Simulation summary

Compound & Symmetry & Case & Functional & Remark & Gallium-69 contact hyperfine constant [MHz] & b(⁶⁹Ga) (axial hf term, A∥ = a + 2b) [MHz] \\
\hline
β-Ga2O3 & C2/m & Fe on Ga's site, charge -1, spin 2, on the Ga site with 6 O at a mean 2.00 Å, about Cs symmetry, nucleus: Ga with 4 O at 1.81 to 1.87 Å, 3.34 Å from the atom with the most spin, mean of 2 alike & r2SCAN on HSE06 geometries & the isotropic part lacks core polarization; in a test radical the isotropic part was over 25% off the all-electron value & 10.2 & 0.63 \\